Simulation summary

r2SCAN+rVV10 predicts that InDyI₃Br in P2₁/c has a volume of 40.6 Å³ per atom. DFT-r2SCAN predicts that CaSr₂SbO₆ (010) in P2₁/c has a surface energy of 0.82 J/m². DFT-r2SCAN predicts that BOF in Pca2₁ (remark: without LO-TO splitting) has a highest zone-center phonon frequency of 1349 cm⁻¹. DFT-r2SCAN predicts that LuLa₃SrSi₃O₁₃ in P2₁ has a shear modulus of 59 GPa and a Young's modulus of 154 GPa. Boltzmann equation in r2SCAN+U predicts that Mn₂Ni₃Mg₆O₁₂ in C2 (temperature: 300) (remark: without scattering by spins) has a mean lattice thermal conductivity in r2SCAN+U at 300 K of 9.68 W/(m K), a lattice thermal conductivity in its worst direction at 300 K by the Boltzmann equation in r2SCAN+U of 9.20 W/(m K) and a ratio of the best direction's lattice thermal conductivity to the worst's at 300 K by the Boltzmann equation in r2SCAN+U of 1.09. r2SCAN+rVV10 gives Cs₂NO₃Cl (011) in Pnma an ionization potential of 5.73 eV. DFT-r2SCAN predicts that MgBaGe in P4/nmm has a density of 4.48 g/cm³, an energy above competing phases of -100 meV/atom and a states at Fermi level of 0.08 per eV per atom. Experimentally, it has a density of 4.56 g/cm³ (anti-PbFCl type, from cell volume, X-ray). DFT-HSE06 gives IrZnSbS₂ in Pca2₁ a computed least direct gap of 2.49 eV. DFT-PBEsol gives cubic GaN (temperature: 300, grain: 20) a lattice thermal conductivity in its best direction at 300 K by the Boltzmann equation in PBEsol of 215.56 W/(m K), a mean lattice thermal conductivity with one isotope of each element at 300 K by the Boltzmann equation in PBEsol of 303.99 W/(m K), a share of the heat-carrying phonons' scattering that is by four-phonon collisions at 300 K by the Boltzmann equation in PBEsol of 6.7 %, a free path beyond which half of the heat is carried at 300 K by the Boltzmann equation in PBEsol of 282.8 nm, a lattice thermal conductivity along a at 300 K by the Boltzmann equation in PBEsol of 215.56 W/(m K) and a lattice thermal conductivity along b at 300 K by the Boltzmann equation in PBEsol of 215.56 W/(m K). Experiment gives GaN (P63mc) a thermal conductivity of 2 W/(cm K) (single crystal, 1e+18 carriers per cm³, in the basal plane, 298 K, n-type, laser flash). r2SCAN+rVV10 gives Zn₂SiO₄-III (210) in Pnma an ionization potential of 7.34 eV. DFT-r2SCAN predicts that BeGaB in F-43m has a formation energy of 0.15 eV per atom. Boltzmann equation in PET-MAD, on a structure that the potential relaxed and DFT didn't predicts that rhombohedral AlF₃ (temperature: 300, grain: 20) has a share of the lattice thermal conductivity that is tunnelling between modes at 300 K by the Boltzmann equation in a learned potential of 2.92 %, a share of the heat-carrying phonons' scattering that is by four-phonon collisions at 300 K by the Boltzmann equation in a learned potential of 7.4 %, a free path beyond which half of the heat is carried at 300 K by the Boltzmann equation in a learned potential of 12.0 nm, a lattice thermal conductivity along a at 300 K by the Boltzmann equation in a learned potential of 17.26 W/(m K), a lattice thermal conductivity along b at 300 K by the Boltzmann equation in a learned potential of 17.26 W/(m K) and a lattice thermal conductivity along c at 300 K by the Boltzmann equation in a learned potential of 24.13 W/(m K). As measured, AlF3 (phase not stated) has a thermal conductivity of 0.31 W/(m K) (cross-plane, 0.194-0.544 um film on sapphire).